Relaxed structures from a DFT study of Ni(CH2CHCH2)2 adsorbed on Ni-terminated δ-Ni2Si(100) (axes b < a < c) precovered with 7.6 H per nm²

They can include metastable forms and reference structures, such as a clean host or a free molecule. Learned potentials proposed many of the starting structures, and made any amorphous part.

A slab (C6H18Ni49Si24), relaxed in rev-vdW-DF2 with the first 32 atoms held:
97
Lattice="10.2355 0 0 -0.551 10.2207 0 0 0 22.5" pbc="T T F"
Ni 0.311 1.679 6
Ni 7.85 4.234 6
Ni 5.154 6.789 6
Ni 2.457 9.344 6
Ni 4.737 0.949 6.646
Ni 2.041 3.504 6.646
Ni 9.58 6.059 6.646
Ni 6.883 8.614 6.646
Si 9.008 0.055 6.872
Si 6.311 2.61 6.872
Si 3.615 5.165 6.872
Si 0.918 7.72 6.872
Si 2.542 1.332 7.232
Si -0.155 3.887 7.232
Si 7.384 6.443 7.232
Si 4.687 8.998 7.232
Ni 8.507 2.226 7.459
Ni 5.81 4.782 7.459
Ni 3.114 7.337 7.459
Ni 0.417 9.892 7.459
Ni 6.777 0.401 8.104
Ni 4.081 2.956 8.104
Ni 1.384 5.511 8.104
Ni 8.923 8.067 8.104
Ni 0.762 2.154 8.508
Ni 8.3 4.709 8.508
Ni 5.604 7.264 8.508
Ni 2.907 9.819 8.508
Ni 9.268 0.329 9.154
Ni 6.571 2.884 9.154
Ni 3.874 5.439 9.154
Ni 1.178 7.994 9.154
Si 4.984 1.214 9.281
Si 2.296 3.774 9.326
Si 9.832 6.322 9.321
Si 7.136 8.879 9.316
Si 8.773 2.481 9.745
Si 6.058 5.05 9.732
Si 0.661 10.164 9.728
Si 3.362 7.602 9.765
Ni 0.09 4.136 9.943
Ni 7.627 6.697 9.94
Ni 4.935 9.258 9.945
Ni 2.781 1.6 9.951
Ni 7.264 0.874 10.556
Ni 4.521 3.469 10.556
Ni 1.834 5.965 10.591
Ni 9.372 8.543 10.603
Ni 7.834 4.215 11.014
Ni 0.308 1.634 11.105
Ni 5.205 6.772 11.055
Ni 2.398 9.39 11.057
Ni 4.693 0.91 11.488
Ni 2.014 3.489 11.563
Ni 9.532 6 11.571
Ni 6.91 8.6 11.551
Si 6.314 2.626 11.883
Si 0.859 7.65 11.878
Si 8.979 0.011 12.02
Si 3.564 5.1 12.058
Si 2.483 1.32 12.292
Si -0.185 3.884 12.267
Si 7.385 6.398 12.279
Ni 3.155 7.344 12.289
Si 4.749 8.952 12.265
Ni 8.475 2.176 12.555
Ni 5.758 4.747 12.566
Ni 0.393 9.845 12.583
Ni 6.622 0.506 12.931
Ni 4.142 2.83 12.929
Ni 1.349 5.504 13.035
Ni 8.889 7.994 13.037
H 5.163 1.43 13.183
H 9.261 3.127 13.565
H 6.651 5.602 13.588
H 3.125 8.137 13.658
H 7.705 1.407 13.804
H 3.002 2.099 13.796
H 5.034 3.923 13.804
H 5.349 9.527 13.77
Ni 1.517 8.115 13.963
H 0.221 0.133 14.694
H 7.436 9.408 14.654
H 1.219 3.486 14.791
C 1.013 4.558 14.83
C 7.892 8.426 14.794
C 0.032 9.317 14.782
H 3.106 5.045 14.891
C 2.092 5.447 14.986
H 7.215 7.64 15.136
C 9.26 8.302 15.06
H 0.021 4.838 15.2
C 1.951 6.817 15.442
H 9.593 7.374 15.532
H 0.924 9.308 15.456
H 2.879 7.25 15.838
H 1.1 6.972 16.12

A slab (C6H18Ni49Si24), relaxed in rev-vdW-DF2 with the first 32 atoms held:
97
Lattice="10.2355 0 0 -0.551 10.2207 0 0 0 22.5" pbc="T T F"
Ni 0.311 1.679 6
Ni 7.85 4.234 6
Ni 5.154 6.789 6
Ni 2.457 9.344 6
Ni 4.737 0.949 6.646
Ni 2.041 3.504 6.646
Ni 9.58 6.059 6.646
Ni 6.883 8.614 6.646
Si 9.008 0.055 6.872
Si 6.311 2.61 6.872
Si 3.615 5.165 6.872
Si 0.918 7.72 6.872
Si 2.542 1.332 7.232
Si -0.155 3.887 7.232
Si 7.384 6.443 7.232
Si 4.687 8.998 7.232
Ni 8.507 2.226 7.459
Ni 5.81 4.782 7.459
Ni 3.114 7.337 7.459
Ni 0.417 9.892 7.459
Ni 6.777 0.401 8.104
Ni 4.081 2.956 8.104
Ni 1.384 5.511 8.104
Ni 8.923 8.067 8.104
Ni 0.762 2.154 8.508
Ni 8.3 4.709 8.508
Ni 5.604 7.264 8.508
Ni 2.907 9.819 8.508
Ni 9.268 0.329 9.154
Ni 6.571 2.884 9.154
Ni 3.874 5.439 9.154
Ni 1.178 7.994 9.154
Si 4.986 1.213 9.265
Si 2.293 3.774 9.316
Si 9.834 6.324 9.342
Si 7.136 8.878 9.317
Si 8.769 2.488 9.742
Si 6.064 5.045 9.721
Si 0.666 10.164 9.736
Si 3.368 7.607 9.753
Ni 2.786 1.606 9.94
Ni 7.636 6.689 9.945
Ni 4.941 9.259 9.943
Ni 0.081 4.15 9.956
Ni 7.256 0.888 10.552
Ni 4.538 3.466 10.561
Ni 1.842 5.959 10.593
Ni 9.357 8.544 10.602
Ni 7.792 4.179 11.044
Ni 5.194 6.754 11.048
Ni 2.458 9.429 11.047
Ni 0.306 1.642 11.098
Ni 4.741 0.962 11.465
Ni 2.013 3.486 11.55
Ni 9.527 5.98 11.645
Ni 6.897 8.583 11.556
Si 0.903 7.692 11.783
Si 8.976 0.011 11.995
Si 6.278 2.588 12.04
Si 3.573 5.109 12.044
Si 7.309 6.393 12.243
Si 2.544 1.32 12.294
Si -0.17 3.824 12.254
Ni 3.162 7.36 12.273
Si 4.731 9.017 12.274
Ni 0.404 9.851 12.514
Ni 8.483 2.174 12.6
Ni 5.756 4.749 12.635
Ni 6.734 0.459 12.914
Ni 4.104 2.922 12.925
Ni 1.376 5.483 13.042
Ni 8.885 7.94 13.063
H 9.362 6.35 13.228
H 9.303 3.113 13.596
H 6.672 5.63 13.619
H 3.093 8.118 13.652
H 7.691 1.427 13.845
H 3.151 1.956 13.801
H 5.204 9.71 13.778
H 5.015 3.924 13.866
Ni 1.475 8.119 13.918
H 0.246 0.146 14.6
H 7.45 9.495 14.63
H 1.398 3.482 14.804
C 7.882 8.507 14.8
C 0.045 9.336 14.783
C 1.119 4.536 14.852
H 3.171 5.173 14.89
C 2.131 5.501 14.996
C 9.243 8.363 15.087
H 0.112 4.747 15.226
H 7.184 7.744 15.152
C 1.9 6.861 15.438
H 0.911 9.364 15.48
H 9.545 7.451 15.606
H 2.793 7.352 15.849
H 1.027 6.972 16.094

A slab (C6H18Ni49Si24), relaxed in rev-vdW-DF2 with the first 32 atoms held:
97
Lattice="10.2355 0 0 -0.551 10.2207 0 0 0 22.5" pbc="T T F"
Ni 0.311 1.679 6
Ni 7.85 4.234 6
Ni 5.154 6.789 6
Ni 2.457 9.344 6
Ni 4.737 0.949 6.646
Ni 2.041 3.504 6.646
Ni 9.58 6.059 6.646
Ni 6.883 8.614 6.646
Si 9.008 0.055 6.872
Si 6.311 2.61 6.872
Si 3.615 5.165 6.872
Si 0.918 7.72 6.872
Si 2.542 1.332 7.232
Si -0.155 3.887 7.232
Si 7.384 6.443 7.232
Si 4.687 8.998 7.232
Ni 8.507 2.226 7.459
Ni 5.81 4.782 7.459
Ni 3.114 7.337 7.459
Ni 0.417 9.892 7.459
Ni 6.777 0.401 8.104
Ni 4.081 2.956 8.104
Ni 1.384 5.511 8.104
Ni 8.923 8.067 8.104
Ni 0.762 2.154 8.508
Ni 8.3 4.709 8.508
Ni 5.604 7.264 8.508
Ni 2.907 9.819 8.508
Ni 9.268 0.329 9.154
Ni 6.571 2.884 9.154
Ni 3.874 5.439 9.154
Ni 1.178 7.994 9.154
Si 4.999 1.208 9.346
Si 2.284 3.763 9.308
Si 9.826 6.338 9.364
Si 7.151 8.892 9.357
Si 6.055 5.047 9.744
Si 3.364 7.596 9.736
Si 8.742 2.483 9.774
Si 0.661 10.137 9.777
Ni 2.789 1.571 9.966
Ni 0.073 4.154 9.972
Ni 7.614 6.711 9.968
Ni 4.946 9.239 9.957
Ni 4.544 3.422 10.531
Ni 1.822 6.015 10.544
Ni 7.25 0.846 10.602
Ni 9.35 8.559 10.607
Ni 0.351 1.729 10.972
Ni 7.812 4.279 11.014
Ni 5.11 6.752 11.029
Ni 2.508 9.29 11.028
Ni 2.013 3.47 11.521
Ni 4.714 0.859 11.573
Ni 9.503 6.039 11.602
Ni 6.869 8.597 11.603
Si 6.265 2.529 12.024
Si 3.567 5.114 12.01
Si 0.84 7.676 12.092
Si 8.96 0.001 12.254
Si 2.569 1.346 12.344
Ni 8.518 2.232 12.27
Si -0.143 3.91 12.345
Si 7.319 6.471 12.322
Si 4.723 8.924 12.312
Ni 0.429 9.917 12.262
Ni 5.768 4.715 12.497
Ni 3.061 7.292 12.542
Ni 4.071 2.958 12.894
Ni 1.409 5.483 12.905
Ni 6.782 0.437 13.056
Ni 8.947 8.08 13.065
H 1.669 0.433 13.491
H 9.225 2.979 13.486
H 6.554 5.556 13.553
H 3.936 8.086 13.589
H 5.037 3.96 13.769
H 2.352 6.499 13.799
H 3.235 2.035 13.863
H 0.552 4.553 13.856
Ni 6.571 8.289 14.066
H 4.865 0.512 14.748
H 6.503 2.36 14.839
C 6.846 1.327 14.91
H -0.158 6.621 14.864
C -0.394 7.688 14.862
C 5.909 0.282 14.988
H 0.459 8.354 15.012
H 7.635 6.172 15.259
C 8.576 8.101 15.318
H 7.837 1.188 15.353
C 7.449 7.223 15.516
C 5.652 9.209 15.576
H 8.495 9.13 15.686
H 4.775 8.603 15.838
H 6.876 7.327 16.44
H 6.373 9.262 16.399

A slab (C6H18Ni49Si24), relaxed in rev-vdW-DF2 with the first 32 atoms held:
97
Lattice="10.2355 0 0 -0.551 10.2207 0 0 0 22.5" pbc="T T F"
Ni 0.311 1.679 6
Ni 7.85 4.234 6
Ni 5.154 6.789 6
Ni 2.457 9.344 6
Ni 4.737 0.949 6.646
Ni 2.041 3.504 6.646
Ni 9.58 6.059 6.646
Ni 6.883 8.614 6.646
Si 9.008 0.055 6.872
Si 6.311 2.61 6.872
Si 3.615 5.165 6.872
Si 0.918 7.72 6.872
Si 2.542 1.332 7.232
Si -0.155 3.887 7.232
Si 7.384 6.443 7.232
Si 4.687 8.998 7.232
Ni 8.507 2.226 7.459
Ni 5.81 4.782 7.459
Ni 3.114 7.337 7.459
Ni 0.417 9.892 7.459
Ni 6.777 0.401 8.104
Ni 4.081 2.956 8.104
Ni 1.384 5.511 8.104
Ni 8.923 8.067 8.104
Ni 0.762 2.154 8.508
Ni 8.3 4.709 8.508
Ni 5.604 7.264 8.508
Ni 2.907 9.819 8.508
Ni 9.268 0.329 9.154
Ni 6.571 2.884 9.154
Ni 3.874 5.439 9.154
Ni 1.178 7.994 9.154
Si 4.988 1.221 9.308
Si 2.283 3.764 9.301
Si 9.842 6.327 9.335
Si 7.154 8.897 9.322
Si 3.369 7.601 9.726
Si 8.744 2.48 9.78
Si 6.05 5.051 9.75
Si 0.674 10.124 9.763
Ni 7.633 6.716 9.9
Ni 4.937 9.253 9.897
Ni 2.775 1.568 9.959
Ni 0.07 4.137 9.985
Ni 4.524 3.405 10.51
Ni 7.2 0.866 10.585
Ni 1.838 6.008 10.555
Ni 9.384 8.556 10.621
Ni 0.353 1.627 11.012
Ni 7.786 4.289 11.059
Ni 5.089 6.74 11.099
Ni 2.439 9.213 11.135
Ni 4.681 0.903 11.529
Ni 1.994 3.446 11.513
Ni 6.848 8.595 11.534
Ni 9.536 6.034 11.555
Si 3.537 5.078 12.011
Si 6.245 2.527 12.09
Si 8.385 10.204 12.121
Si 7.311 6.415 12.185
Si 0.865 7.625 12.153
Si 4.609 8.981 12.17
Si 2.525 1.317 12.341
Ni 8.503 2.217 12.255
Si -0.146 3.879 12.344
Ni 5.736 4.723 12.493
Ni 0.376 9.846 12.508
Ni 3.129 7.216 12.706
Ni 4.047 2.953 12.896
Ni 1.397 5.453 12.93
Ni 6.765 0.383 12.995
Ni 8.846 7.97 13.036
H 9.239 2.927 13.476
H 1.712 0.477 13.585
Ni 5.684 7.669 13.704
H 9.671 9.273 13.698
H 5.001 3.929 13.792
H 3.196 2.053 13.86
H 0.502 4.533 13.86
H 2.241 6.455 13.899
H 4.231 7.041 13.899
H 9.024 5.933 14.672
H 5 0.926 14.759
C 8.812 6.996 14.822
C 5.847 0.24 14.872
C 7.121 0.819 14.964
H 6.551 5.393 15.017
H 7.207 1.899 15.095
C 4.964 9.06 15.127
H 3.883 8.892 15.186
H 7.986 0.235 15.29
C 6.385 6.437 15.291
C 7.49 7.304 15.295
H 9.62 7.513 15.35
H 7.382 8.275 15.786
H 5.565 6.598 15.993
H 5.469 8.637 16.001

A slab (C6H18Ni49Si24), relaxed in rev-vdW-DF2 with the first 32 atoms held:
97
Lattice="10.2355 0 0 -0.551 10.2207 0 0 0 22.5" pbc="T T F"
Ni 0.311 1.679 6
Ni 7.85 4.234 6
Ni 5.154 6.789 6
Ni 2.457 9.344 6
Ni 4.737 0.949 6.646
Ni 2.041 3.504 6.646
Ni 9.58 6.059 6.646
Ni 6.883 8.614 6.646
Si 9.008 0.055 6.872
Si 6.311 2.61 6.872
Si 3.615 5.165 6.872
Si 0.918 7.72 6.872
Si 2.542 1.332 7.232
Si -0.155 3.887 7.232
Si 7.384 6.443 7.232
Si 4.687 8.998 7.232
Ni 8.507 2.226 7.459
Ni 5.81 4.782 7.459
Ni 3.114 7.337 7.459
Ni 0.417 9.892 7.459
Ni 6.777 0.401 8.104
Ni 4.081 2.956 8.104
Ni 1.384 5.511 8.104
Ni 8.923 8.067 8.104
Ni 0.762 2.154 8.508
Ni 8.3 4.709 8.508
Ni 5.604 7.264 8.508
Ni 2.907 9.819 8.508
Ni 9.268 0.329 9.154
Ni 6.571 2.884 9.154
Ni 3.874 5.439 9.154
Ni 1.178 7.994 9.154
Si 4.987 1.211 9.261
Si 2.292 3.774 9.312
Si 9.834 6.325 9.344
Si 7.138 8.879 9.323
Si 8.764 2.492 9.736
Si 6.059 5.047 9.723
Si 3.37 7.605 9.749
Si 0.661 10.156 9.764
Ni 2.786 1.605 9.932
Ni 7.631 6.686 9.947
Ni 4.947 9.26 9.94
Ni 0.081 4.151 9.956
Ni 7.265 0.884 10.557
Ni 4.537 3.468 10.563
Ni 1.843 5.966 10.596
Ni 9.339 8.522 10.591
Ni 7.785 4.176 11.044
Ni 2.51 9.422 11.028
Ni 0.294 1.688 11.081
Ni 5.172 6.758 11.062
Ni 4.751 0.973 11.461
Ni 2.025 3.491 11.545
Ni 9.524 5.97 11.646
Ni 6.896 8.579 11.565
Si 0.888 7.676 11.802
Si 8.979 0.009 12.016
Si 6.283 2.594 12.044
Si 3.577 5.12 12.053
Si 7.311 6.39 12.239
Si 2.563 1.333 12.288
Si -0.166 3.823 12.261
Ni 3.133 7.37 12.31
Si 4.723 9.016 12.273
Ni 0.434 9.868 12.335
Ni 8.484 2.172 12.609
Ni 5.76 4.753 12.646
Ni 6.732 0.459 12.918
Ni 4.112 2.931 12.93
Ni 1.387 5.471 13.036
Ni 8.895 7.96 13.065
H 9.193 6.328 13.205
H 9.301 3.117 13.602
H 6.68 5.641 13.623
H 2.983 8.122 13.681
H 3.16 1.952 13.798
H 5.186 9.717 13.773
H 7.684 1.433 13.85
H 5.016 3.932 13.878
Ni 1.361 8.132 13.95
H 7.466 9.495 14.668
H 1.469 3.474 14.789
C 1.147 4.516 14.841
C 7.819 8.468 14.777
H -0.31 10.183 14.772
H 3.169 5.25 14.899
C 2.113 5.524 15.002
H 7.047 7.731 15.01
C -0.008 9.164 15.046
H 0.131 4.682 15.213
C 9.141 8.217 15.161
C 1.808 6.86 15.469
H 9.354 7.247 15.619
H 2.669 7.395 15.894
H 0.743 9.172 15.854
H 0.925 6.91 16.116

A slab (C6H18Ni49Si24), relaxed in rev-vdW-DF2 with the first 32 atoms held:
97
Lattice="10.2355 0 0 -0.551 10.2207 0 0 0 22.5" pbc="T T F"
Ni 0.311 1.679 6
Ni 7.85 4.234 6
Ni 5.154 6.789 6
Ni 2.457 9.344 6
Ni 4.737 0.949 6.646
Ni 2.041 3.504 6.646
Ni 9.58 6.059 6.646
Ni 6.883 8.614 6.646
Si 9.008 0.055 6.872
Si 6.311 2.61 6.872
Si 3.615 5.165 6.872
Si 0.918 7.72 6.872
Si 2.542 1.332 7.232
Si -0.155 3.887 7.232
Si 7.384 6.443 7.232
Si 4.687 8.998 7.232
Ni 8.507 2.226 7.459
Ni 5.81 4.782 7.459
Ni 3.114 7.337 7.459
Ni 0.417 9.892 7.459
Ni 6.777 0.401 8.104
Ni 4.081 2.956 8.104
Ni 1.384 5.511 8.104
Ni 8.923 8.067 8.104
Ni 0.762 2.154 8.508
Ni 8.3 4.709 8.508
Ni 5.604 7.264 8.508
Ni 2.907 9.819 8.508
Ni 9.268 0.329 9.154
Ni 6.571 2.884 9.154
Ni 3.874 5.439 9.154
Ni 1.178 7.994 9.154
Si 7.114 8.86 9.227
Si 2.308 3.772 9.253
Si 5 1.222 9.4
Si 9.838 6.342 9.386
Si 8.761 2.493 9.709
Si 0.668 10.156 9.734
Si 6.063 5.035 9.76
Si 3.338 7.608 9.765
Ni 2.801 1.586 9.927
Ni 0.107 4.164 9.871
Ni 7.645 6.676 9.99
Ni 4.904 9.277 9.987
Ni 7.191 0.927 10.612
Ni 4.544 3.407 10.604
Ni 1.802 5.999 10.613
Ni 9.416 8.498 10.576
Ni 0.27 1.668 11.047
Ni 7.941 4.199 11.033
Ni 5.174 6.834 10.972
Ni 2.425 9.438 11.06
Ni 2.056 3.456 11.443
Ni 6.846 8.592 11.417
Ni 4.776 0.938 11.74
Ni 9.571 6.107 11.72
Si 9.007 0.059 11.811
Si 6.333 2.619 12.016
Si 3.576 5.122 11.99
Si 10.002 3.854 12.098
Si 0.91 7.74 12.067
Si 2.507 1.3 12.236
Ni 5.829 4.808 12.248
Si 7.377 6.512 12.347
Ni 3.106 7.325 12.268
Si 4.718 8.961 12.333
Ni 0.362 9.886 12.518
Ni 8.485 2.168 12.623
Ni 1.363 5.249 13.004
Ni 8.671 8.312 13.029
Ni 7.048 0.11 13.105
Ni 4.058 3.017 13.065
H 4.202 1.378 13.254
H -0.165 5.712 13.272
Ni 0.927 2.5 13.484
H 6.497 5.598 13.469
H 3.85 7.995 13.496
H -0.263 8.975 13.786
H 7.604 9.264 13.792
H 5.372 9.469 13.837
H 8.008 7.145 13.877
C 7.834 1.864 14.532
H 1.994 5.102 14.632
H 7.021 2.563 14.738
C 1.785 3.973 14.726
H 4.422 4.96 14.839
H 7.608 0.838 14.901
C 9.146 2.351 14.881
C 4.329 3.876 14.918
H 10.2 0.485 15.04
C 3.061 3.288 14.992
C 0.07 1.568 15.122
H 9.189 3.416 15.139
H 2.985 2.296 15.45
H 5.168 3.36 15.388
H 1.056 3.89 15.542
H 0.747 1.892 15.918

A slab (C6H18Ni49Si24), relaxed in rev-vdW-DF2 with the first 32 atoms held:
97
Lattice="10.2355 0 0 -0.551 10.2207 0 0 0 27.5" pbc="T T F"
Ni 0.311 1.679 6
Ni 7.85 4.234 6
Ni 5.154 6.789 6
Ni 2.457 9.344 6
Ni 4.737 0.949 6.646
Ni 2.041 3.504 6.646
Ni 9.58 6.059 6.646
Ni 6.883 8.614 6.646
Si 9.008 0.055 6.872
Si 6.311 2.61 6.872
Si 3.615 5.165 6.872
Si 0.918 7.72 6.872
Si 2.542 1.332 7.232
Si -0.155 3.887 7.232
Si 7.384 6.443 7.232
Si 4.687 8.998 7.232
Ni 8.507 2.226 7.459
Ni 5.81 4.782 7.459
Ni 3.114 7.337 7.459
Ni 0.417 9.892 7.459
Ni 6.777 0.401 8.104
Ni 4.081 2.956 8.104
Ni 1.384 5.511 8.104
Ni 8.923 8.067 8.104
Ni 0.762 2.154 8.508
Ni 8.3 4.709 8.508
Ni 5.604 7.264 8.508
Ni 2.907 9.819 8.508
Ni 9.268 0.329 9.154
Ni 6.571 2.884 9.154
Ni 3.874 5.439 9.154
Ni 1.178 7.994 9.154
Si 4.984 1.209 9.28
Si 2.288 3.765 9.284
Si 9.826 6.32 9.282
Si 7.13 8.875 9.286
Si 8.749 2.483 9.774
Si 6.053 5.038 9.771
Si 3.357 7.592 9.775
Si 0.659 10.147 9.778
Ni 2.774 1.578 9.944
Ni 0.078 4.132 9.945
Ni 7.616 6.688 9.946
Ni 4.921 9.243 9.946
Ni 7.21 0.855 10.5
Ni 4.511 3.413 10.502
Ni 1.817 5.964 10.5
Ni 9.351 8.521 10.499
Ni 0.283 1.652 11.139
Ni 7.823 4.209 11.137
Ni 5.128 6.758 11.139
Ni 2.436 9.317 11.136
Ni 4.708 0.92 11.482
Ni 2.01 3.47 11.488
Ni 9.55 6.026 11.484
Ni 6.851 8.582 11.491
Si 6.242 2.54 12.054
Si 3.546 5.089 12.061
Si 0.851 7.644 12.056
Si 8.385 10.204 12.065
Si 2.5 1.287 12.289
Si -0.198 3.843 12.29
Si 7.341 6.396 12.289
Si 4.643 8.953 12.289
Ni 8.436 2.159 12.467
Ni 5.743 4.708 12.476
Ni 3.046 7.263 12.468
Ni 0.35 9.818 12.456
Ni 6.744 0.373 12.874
Ni 4.053 2.924 12.877
Ni 1.356 5.477 12.873
Ni 8.893 8.034 12.872
H 7.671 1.41 13.76
H 3.131 1.927 13.765
H 5.019 3.911 13.775
H 0.421 4.499 13.764
H 2.277 6.509 13.765
H 7.972 7.043 13.764
H -0.34 8.997 13.751
H 5.244 9.621 13.759
H 9.475 2.107 15.768
H 0.799 1.139 15.985
C 9.954 1.189 16.13
H 7.203 0.848 16.333
H 9.202 9.264 16.314
C 8.659 10.214 16.253
C 7.856 0.029 16.658
H 6.796 9.317 16.907
Ni 9.078 1.009 17.939
H 0.607 2.886 18.922
C 0.095 1.96 19.186
H 0.749 1.13 19.476
C 8.988 2.008 19.631
H 8.459 2.967 19.587
C 8.226 0.824 19.759
H 7.151 0.891 19.928
H 8.146 10.114 20.097

A slab (H8Ni48Si24), relaxed in rev-vdW-DF2 with the first 32 atoms held:
80
Lattice="10.2355 0 0 -0.551 10.2207 0 0 0 22.5" pbc="T T F"
Ni 0.311 1.679 6
Ni 7.85 4.234 6
Ni 5.154 6.789 6
Ni 2.457 9.344 6
Ni 4.737 0.949 6.646
Ni 2.041 3.504 6.646
Ni 9.58 6.059 6.646
Ni 6.883 8.614 6.646
Si 9.008 0.055 6.872
Si 6.311 2.61 6.872
Si 3.615 5.165 6.872
Si 0.918 7.72 6.872
Si 2.542 1.332 7.232
Si -0.155 3.887 7.232
Si 7.384 6.443 7.232
Si 4.687 8.998 7.232
Ni 8.507 2.226 7.459
Ni 5.81 4.782 7.459
Ni 3.114 7.337 7.459
Ni 0.417 9.892 7.459
Ni 6.777 0.401 8.104
Ni 4.081 2.956 8.104
Ni 1.384 5.511 8.104
Ni 8.923 8.067 8.104
Ni 0.762 2.154 8.508
Ni 8.3 4.709 8.508
Ni 5.604 7.264 8.508
Ni 2.907 9.819 8.508
Ni 9.268 0.329 9.154
Ni 6.571 2.884 9.154
Ni 3.874 5.439 9.154
Ni 1.178 7.994 9.154
Si 4.998 1.212 9.35
Si 2.288 3.764 9.327
Si 9.833 6.328 9.338
Si 7.139 8.895 9.365
Si 3.363 7.601 9.745
Si 8.755 2.486 9.775
Si 6.045 5.04 9.773
Si 0.67 10.145 9.752
Ni 7.623 6.71 9.925
Ni 2.788 1.571 9.976
Ni 0.076 4.143 9.997
Ni 4.93 9.244 9.97
Ni 7.228 0.88 10.543
Ni 4.529 3.391 10.515
Ni 1.843 5.998 10.546
Ni 9.371 8.587 10.557
Ni 0.378 1.654 11.008
Ni 7.817 4.291 11.032
Ni 2.437 9.292 11.044
Ni 5.102 6.762 11.055
Ni 4.683 0.897 11.585
Ni 2.018 3.477 11.551
Ni 9.529 6.037 11.566
Ni 6.837 8.549 11.606
Si 6.275 2.527 12.144
Si 3.561 5.12 12.053
Si 0.851 7.673 12.061
Ni 8.522 2.226 12.242
Si 8.375 10.213 12.17
Si 7.339 6.412 12.266
Si 4.656 8.972 12.313
Si 2.551 1.354 12.369
Si -0.133 3.898 12.367
Ni 5.762 4.727 12.414
Ni 0.396 9.883 12.508
Ni 3.058 7.294 12.564
Ni 6.75 0.369 12.875
Ni 4.09 2.97 12.916
Ni 1.37 5.521 12.923
Ni 8.925 8.063 12.93
H 9.212 2.959 13.481
H 1.757 0.487 13.589
H 3.896 8.185 13.593
H -0.304 9.091 13.739
H 5.051 4.036 13.752
H 2.338 6.515 13.818
H 3.206 2.109 13.88
H 0.493 4.598 13.865
